Computed values

ωB97M-V/SMD//B3LYP-D4 gives the reaction of SiH3-SiH3 with H2O in water breaking the Si-Si bond (Si cluster model) (associative mechanism, in pure water, 6 extra water molecules treated explicitly) (remark: this method missed its lab check) a Gibbs free energy barrier at 25 °C (largest rise from the reactants or any preceding minimum) of 120.1 kJ/mol and a per-bond log10 TST rate (rate in s⁻¹) in water alone at T = 25 °C of -8.2. r²SCAN with semicore states predicts that a Zn atom (bonded to 5 O at 2.00 to 2.17 Å) in amorphous InGaZnO_x (In/Ga/Zn molar ratio 2/1/3) (defect-free quenched configuration #5) (remark: such values missed their lab check; a learned potential made the glass) has an electric quadrupole interaction constant C_Q(⁶⁷Zn) of 19.0 MHz. r²SCAN with semicore states predicts that an O atom (bonded to 1 Ga and 3 Zn at 1.89 to 2.10 Å) in amorphous Ga-Zn oxide (Ga:Zn = 1:1) (defect-free, quenched sample 6) (remark: such values missed their lab check; a learned potential made the glass; the sign means little, as η is near 1) has a ¹⁷O quadrupole coupling constant (C_Q) of -3.43 MHz. ωB97M-V//r²SCAN+rVV10 predicts that the ligand transfer F* + BBr3 → Br* + BFBr2, which hands Br to a top Hf atom (originally bonded to 5 F and 1 O) on amorphous HfO2 with 6.7 F/nm² (1.19 nm² supercell) (remark: not checked against measurements; one patch of a glass that a learned potential made; the surface is metastable, as it has a lower form) has a most strongly bound state energy found, relative to the isolated reactants of -1.92 eV and a reaction energy from the most stable bound state found to the separated products of 1.44 eV. BEEF-vdW on rev-vdW-DF2 geometries predicts that an ordered monolayer of the phosphonic acid C7H9O3P (R-PO(OH)2 → RPO3H* + H*, R = benzyl, H* on a surface anion) on pristine AlN(10-10) (coverage 2.59 molecules nm⁻², 2 per surface cell) (remark: this kind of calculation missed its lab check; such changes were mostly too negative; protons moved, so the layer isn't quite the equation's product) has a work function shift relative to the uncoated surface, from the vacuum potential step in the absence of band bending of 0.61 eV. r²SCAN ΔSCF predicts that an In atom (with a share of the trapped electrons; neighbours O at 2.14, 2.17 and 2.30 Å; nearest metal Zn at 2.74 Å; 1.99 Å from the defect) at an O vacancy with one H 3.0 Å away (charge -1; as H on metal; the missing O was bonded to 2 Ga and 1 Zn; the metals nearest to the vacant site are Zn at 1.8 Å, In at 2.0 Å, In at 2.5 Å, Ga at 3.3 Å and Ga at 3.5 Å) in amorphous InGaZnO_x (In/Ga/Zn molar ratio 2/3/1) (remark: not checked against measurements; a learned potential made the glass; metals trap two of the electrons, and in HSE06 such forms are almost never as stable as charge +1; includes a lasting rearrangement of the glass; without the cell's charged background, about 0.2 eV higher per unit of positive charge) has an In 3d BE shift vs. mean In BE of the defect-free film of -0.38 eV. harmonic transition-state theory on optB88-vdW//rev-vdW-DF2 predicts that the reaction SiH3CH3* → SiH2CH3* + H* on Si-terminated C54-TiSi2(111) precovered with 10.3 Cl per nm² (1.36 nm² cell) (remark: the same calculation in rev-vdW-DF2 missed its lab check on clean surfaces' barriers; the layer has a lower arrangement that the search missed; the barrier may be too high, as the path starts above the reactants' lowest state; the surface itself rearranges; counts from the reactant's rearranged layer; the top may be too high, as its layer is in a higher form than the reactant's; may include a further rebuilding of the surface) has a log10 of the reactive sticking probability at 300 °C, assuming no blocking by the layer of -15.1. PBEsol on HSE06 geometries predicts that Cu on B's site in BN (F-43m) (charge +1, spin 3/2, about Td symmetry, nucleus: N with 4 B at 1.55 to 1.57 Å, 3.97 Å from the atom with the most spin, mean of 12 alike) has an isotropic hyperfine parameter A_iso of ¹⁴N of 1.33 MHz, a dipolar hyperfine coupling T of ¹⁴N (A∥ = A_iso + 2T) of 0.80 MHz, a C_Q(¹⁴N) of 0.20 MHz and a Voronoi spin population of the atom of 0.038 electrons. rev-vdW-DF2 gives the reaction Ti(CH3)Cl3* + H* → TiCl3* + CH4* on Si/Ti-terminated Ti5Si3(0001) (remark: the program warned about an electronic state; a much lower path may exist) a titanium-carbon distance in the activated complex (bond being broken) of 2.20 Å, a d(C–H) at the transition state for the incipient bond of 1.68 Å, a modulus of the imaginary harmonic frequency of the transition structure on a rigid slab of 964 cm-1, a net QTAIM charge on the adsorbate in the transition state of -0.95 e and a ZPE correction to E_a,fwd of -0.07 eV. RPBE//rev-vdW-DF2 gives the surface reaction MoCl5* → MoCl4* + Cl* on silicon-terminated tetragonal MoSi2(112) precovered with 6.5 CH3/nm² (supercell area of 1.24 nm²) (remark: the layer has a lower arrangement that the search missed; the surface itself rearranges; may include a further rebuilding of the surface; any barrier to entering the layer is left out) an E_TS − E(gas-phase reactant) of 0.57 eV. rev-vdW-DF2 predicts that the band of the umbrella of CH3 bonded to N (mixed with the antisymmetric deformation of CH3 bonded to N; 7 modes per cell) at the reacting site after the step Ti(NMe2)4 → Ti(NMe2)3* + NMe2* on Ir(111) with no preadsorbed species (1.0 nm² surface cell) (remark: not checked against measurements; the product may have lower forms) has an I_IR per cell (E ⊥ surface) of 1.7 km/mol. r²SCAN on HSE06 geometries gives F on O's site next to Sc on Hf's site in HfZrO4 (Pc) (polar orthorhombic phase, Hf and Zr in alternate (001) planes, charge +1, spin 1/2, on the O site with 2 Hf and 1 Zr at a mean 2.11 Å, about C1 symmetry, nucleus: O with 2 Zr at 2.03 to 2.27 Å and 1 Hf at 2.12 Å, 2.56 Å from the atom with the most spin) (remark: a lower, rearranged state exists) an oxygen-17 quadrupole coupling constant (QCC) of 2.03 MHz and a Voronoi spin population of the atom of 0.125 electrons. DD-PBE0 on HSE06 geometries gives F on O's site next to a vacancy of Ge in alpha-quartz GeO2 (P3121) (charge 0, spin 1/2, about C1 symmetry) a total spin population on the F atoms of 0.00 electrons, a total spin population on the Ge atoms of -0.01 electrons and a total spin population on the O atoms of 1.01 electrons. DFT (r2SCAN) predicts that AlP (F-43m) with Cd on 6.25% of the Al sites (1.5×10²¹ cm⁻³) (periodic array of neutral dopants, at the undoped r2SCAN lattice, no spin-orbit coupling) (remark: not checked against measurements) has a root-mean-square matrix element for hole scattering by dopants, multiplied by the cell volume, at wavevector transfer 0.81 Å⁻¹ and 0.16 eV from the band edge of 110 eV Å³. DFT-PBEsol predicts that BeSe (F-43m) (in tension along [110], other stresses relaxed) (remark: not checked against measurements) has a nominal tensile strain at the stress maximum of 27.5 %. DFT (r2SCAN) gives C_N near the Si3N4/GaN polar-face interfaces (6.0 Å inside GaN from interface 2, Si3N4/GaN on the (000-1) N face) (remark: one site in one model; shallow levels aren't counted) a charge state with the lowest formation energy at every Fermi level in the GaN gap of -1 e. RPBE on rescaled r²SCAN geometries gives interstitial carbon paired with off-centre substitutional fluorine on the ruthenium site in ruthenium metal (P6_3/mmc, no. 194) (96-site supercell, C–F distance 4.79 Å, no shared host neighbors, C coordinated by 6 Ru and F by 3 Ru) (remark: not checked against measurements; may include binding to the vacancy beside F; the interaction reaches far, so further shells and periodic images may matter) a binding energy (positive for attraction) of 0.148 eV. DFT-PBEsol gives Nb3 cluster adsorbed on clean RuO2(110) (most stable isomer identified, with any surface reaction) (remark: the same calculation in r2SCAN+rVV10 missed its lab check; it reacts with the surface, and a lower structure may well be missing; the slab's magnetism may be an artefact) an E_b/n relative to isolated adatoms (positive = attractive) of -0.42 eV and a formation energy per atom relative to the bulk metal of -2.34 eV. hybrid DFT (HSE06) predicts that Mg on Si's site next to interstitial F in 4H-SiC (P63mc) (4H polytype, charge +1, spin 1, on the quasi-cubic site of Si, about Cs symmetry) has a total spin population on the C atoms of 1.81 electrons, a total spin population on the F atoms of 0.04 electrons, a total spin population on the Mg atoms of 0.09 electrons and a total spin population on the Si atoms of 0.06 electrons. RPBE predicts that a periodically ordered alloy containing 1 Sc_W per 16 W lattice sites in tungsten (Im-3m, no. 229) (neutral W15Sc supercell, space group Pm-3m, uniaxial tension along [100], transverse stresses relaxed) (remark: not checked against measurements; earlier instabilities weren't tested) has an ideal strength in tension (first peak of the true stress vs. strain curve) of 26.8 GPa, a nominal tensile strain at the stress maximum of 15 % and a relative change in theoretical tensile strength σ_th vs. the pure host of -2.3 %. RPBE//r²SCAN+rVV10 predicts that the etch step (*Si)(*SiF)SiF2 + F2(g) → (*Si)SiF3 + *SiF2 (F2 breaking the Si-Si chain bond; once the site has reacted with 1 F2) on Si(110):F (1 F per top Si) (cell area 1.25 nm²) (remark: r2SCAN+rVV10 missed its lab check on barriers; a ligand bridges two atoms, which the equation doesn't show; a lower path may exist; for an etchant aimed at that atom, though a free one may go elsewhere; the molecule's second half may instead land elsewhere or escape) has a backward activation energy E_a,b of 5.95 eV. HSE06 ΔSCF on r²SCAN geometries predicts that the O atom (of those within 4 Å) whose 1s level changes most at an O vacancy holding one H (charge +1) in amorphous InGaZnO4 (cooled at 3 K/ps) (remark: not checked against measurements; a learned potential made the glass; some sites include a lasting rearrangement of the glass) has a 1σ scatter in ΔE_B(O 1s) over 24 sites of 0.48 eV. r²SCAN molecular dynamics predicts that the recoil ejection of Al from the surface of clean Al(111) + 4.8 O/nm² (θ = 0° kick along the outward normal to Al, 6.754 eV, anchored by 8 Al-Al and 2 Al-O bonds, 0.70 Å below the highest atom, 0.83 nm² cell, 0 K, single trajectory) has a rise in potential energy 7.85 fs into the simulation of 0.38 eV, a rise in potential energy 15.95 fs into the simulation of 0.62 eV, a rise in potential energy 22.92 fs into the simulation of 1.20 eV, a rise in potential energy 31.96 fs into the simulation of 2.20 eV, a rise in potential energy 42.26 fs into the simulation of 3.01 eV and a rise in potential energy 52.21 fs into the simulation of 3.73 eV. r²SCAN+rVV10+SOC gives an adatom of Nb on free-standing monolayer 2H-WSe2 (remark: the same atoms are lower as another defect; such values missed their lab check) a (2+/1+) level relative to the valence band maximum of -0.62 eV, a (2+/1+) level's depth below the conduction band minimum of 2.04 eV, an ε(+2/+1) − E_vac of -5.71 eV, a (1+/0) level relative to the valence band maximum of 0.40 eV, a (1+/0) level's depth below the conduction band minimum of 1.01 eV and an ε(+1/0) − E_vac of -4.69 eV. PBEsol on rescaled r²SCAN geometries predicts that C at a vacancy trap on the N sublattice of niobium mononitride (P-6m2, no. 187) (C neighbouring 6 Nb and 2 N, vacancy creation included, C from CH4 precursor giving off H2, N removed to its elemental phase) (remark: not checked against measurements) has a solution energy without ZPE correction of 3.12 eV and an E_sol incl. r2SCAN ZPE of 2.59 eV. DFT (r2SCAN) predicts that tantalum mononitride (P-62m, no. 189) (ε-phase, shear on the (11-20) plane in the [0001] direction, all other stresses relaxed) has an elastic strain energy per atom at a shear strain of 1.4% of 1.4 meV/atom, an elastic strain energy per atom at a shear strain of 3.5% of 8.8 meV/atom, an elastic strain energy per atom at a shear strain of 7% of 34.7 meV/atom, an elastic strain energy per atom at a shear strain of 10.5% of 76.3 meV/atom, an elastic strain energy per atom at a shear strain of 14% of 130.9 meV/atom and an elastic strain energy per atom at a shear strain of 17.5% of 193.8 meV/atom. RPBE predicts that diffusion of the interstitial B along the (101)[010] symmetric tilt grain boundary in θ-CuAl2 (remark: not checked against measurements; a lower structure of the clean boundary exists) has a ΔE_seg (reference: same defect in bulk CuAl2, negative = segregation favored) of -0.29 eV. a collision-limit estimate on CCSD(T)//PBE0-D3(BJ) gives the gas-phase reaction Zr(iPr)(OMe)3 → Zr(OMe)3 + iPr (remark: not checked against measurements) a maximum possible log10 k∞ at 400 °C, k∞ in s⁻¹ of -0.5. DFT (r2SCAN) predicts that a F atom occupying an O lattice site (F_O) in hexagonal lanthana (6-fold La-coordinated O site, mean distance 2.73 Å, total magnetic moment 0 μB for q = +1 and 1 μB for q = 0) (remark: such values missed their lab check) has a relaxation energy in charge state +1, from the equilibrium geometry of charge state 0 of 0.85 eV, an electron–phonon coupling strength (Huang–Rhys factor) in charge state +1, from the geometry of charge state 0 of 23, an effective phonon energy ħΩ in charge state +1, along the +1/0 configuration coordinate of 30 meV and an effective phonon energy ħΩ in charge state 0, along the +1/0 configuration coordinate of 24 meV. CCSD(T)//ωB97X-D3(BJ) predicts that the gas-phase dissociation Mg(EtCp)F → Mg(EtCp) + F (remark: not checked against measurements) has a bond cleavage energy at 0 K of 6.13 eV. DD-r²SCAN gives the N–N complex (N_O–N_O) in sinoite (disilicon dinitride oxide) (charge-state-specific ground-state geometry) (remark: the supercell may bias an open shell's anisotropy; not checked against measurements) a change in formation energy per unit tensile biaxial strain in the (001) plane for charge state +1 with the Fermi level at the valence band maximum of -133 meV/% and a rate of change of formation energy with axial tensile strain, stress applied along [100] only, charge +1, electron chemical potential at the valence band maximum of 26 meV/%. PBEsol (partly with r²SCAN force constants) + T-matrix and Boltzmann transport gives a Rh atom occupying a Si lattice site (Rh_Si) in zinc blende Ge0.5Si0.5 (ordered structure, neutral charge state with 1 unpaired electron, defect concentration 1×10²⁰ cm⁻³) (remark: the same calculation in r2SCAN missed its lab check; leaves out scattering by the defect's spin or reorientation; rough, as its electronic state depends on the k-points; the real, disordered material conducts heat much less well) a reduction in lattice thermal conductivity at 300 K of 75 % and a Δ(1/κ) at 300 K of 27 m K/kW.